DFT results

At the PET-OMAD-S (machine-learned potential) level, In3Ga2P2As3 (R3m) (remark: without LO-TO splitting) shows a top optical phonon of 344 cm-1.